First-principles data

crystal & case & method & remark & result \\
\hline
Cl occupying the oxygen site in a-InGaZnO4 & for E_F at the conduction band minimum and ½Cl2 and ½O2 reservoirs, at the oxygen site formerly bound to gallium at 1.83 and 1.85 Å and zinc at 1.96 Å & DFT-HSE06 & a learned potential made the glass; not checked against measurements; one site in one model & formation energy in charge state +1 1.98 eV \\
Ge(100)-(2×1), with one H on each dimer atom & reaction Ge-H* + SiCl4 → Ge-SiCl3* + HCl (ligand exchange on a hydrogen-ended surface), 1.28 nm² cell & transition-state theory on ωB97M-V//r2SCAN+rVV10 with a CCSD(T) cluster correction & not checked against measurements & base-10 logarithm of the per-site rate (s⁻¹, per free site) of barrier crossing from the gas at 1 Torr and 100 °C -20.7; base-10 logarithm of the per-site rate (s⁻¹, per free site) of barrier crossing from the gas at 1 Torr and 200 °C -15.8; base-10 logarithm of the per-site rate (s⁻¹, per free site) of barrier crossing from the gas at 1 Torr and 300 °C -12.6; base-10 logarithm of the per-site rate (s⁻¹, per free site) of barrier crossing from the gas at 1 Torr and 400 °C -10.3; log10 k (s⁻¹) for barrier crossing from the adsorbed state, 100 °C -14.8; log10 k (s⁻¹) for barrier crossing from the adsorbed state, 200 °C -8.9 \\
gaseous MoCl4(PMe3)2⁻ & quartet, anion of: tetrachlorobis(trimethylphosphine)molybdenum & ωB97X-D3(BJ) & - & largest Cl–Mo–P bond angle 93 degrees; P-Mo-P bond angle 176 degrees \\
wurtzite BeO & F substitutional on O, ground-state configuration in each charge state & DFT-HSE06 & not checked against measurements & shift of the defect formation energy on -1.5% hydrostatic volume change, q = +1, Fermi level pinned at the valence band maximum 44 meV; shift of the defect formation energy on +1.5% hydrostatic volume change, q = +1, Fermi level pinned at the valence band maximum -46 meV; strain-induced shift in formation energy under -2% in-plane biaxial strain on (001), q = +1, E_F = E_VBM 106 meV; strain-induced shift in formation energy under +2% in-plane biaxial strain on (001), q = +1, E_F = E_VBM -17 meV; formation enthalpy change of the defect in charge state +1 with uniaxial loading along [100] to -1% strain, preferred orientation, Fermi energy at the valence-band edge 15 meV; formation enthalpy change of the defect in charge state +1 with uniaxial loading along [100] to +1% strain, preferred orientation, Fermi energy at the valence-band edge -1 meV \\
reaction [FeCl3(H2O)3] ⇌ [FeCl3(OH)]⁻ + 2 H2O + H⁺ in aqueous solution & - & ωB97M-V/C-PCM//B3LYP-D4 with no outer waters and a literature proton hydration energy & the same calculation in ωB97M-V/SMD missed its lab check & ionisation constant pKa at 25 °C -2.7 \\
gas-phase reaction Cu(hfac)(PH3) → Cu(hfac) + PH3 & hfac: hexafluoroacetylacetonato & a collision-limit estimate on ωB97M-V//PBE0-D3(BJ) & not checked against measurements & log10 of the upper limit to the high-pressure-limit rate constant (s⁻¹) at 200 °C 1.0; log10 of the upper limit to the high-pressure-limit rate constant (s⁻¹) at 300 °C 3.7; log10 of the upper limit to the high-pressure-limit rate constant (s⁻¹) at 400 °C 5.6 \\
surface reaction W(cyclo[CCHCHCHCH])_ads → W_ads + cyclo[CCHCHCHCH]_ads on W(110) & - & harmonic transition-state theory on optB88-vdW//rev-vdW-DF2 & the same calculation in rev-vdW-DF2 missed its lab check on barriers; no saddle, and the path may rise further & log10 of the forward rate coefficient in s⁻¹ at 200 °C 7.8; log10 of the forward rate coefficient in s⁻¹ at 300 °C 8.6; log10 of the forward rate coefficient in s⁻¹ at 400 °C 9.1; common logarithm of the rate constant of the back reaction in s⁻¹ per site, at 300 °C and unit coverages 9.3 \\
borosilicate glass with four B to 15 Si (modelled as Si30B8O72) & reaction Si-O + HF → Si-F + H-O of one molecule with one Si-O bond, mean over 3 typical bonds & r2SCAN on r2SCAN+rVV10 geometries & the same calculation in r2SCAN+rVV10 missed its lab check on reaction energies; the glass is a bond-switching model & reaction energy ΔE referenced to the isolated molecule and the bare glass, negative if favorable 0.24 eV \\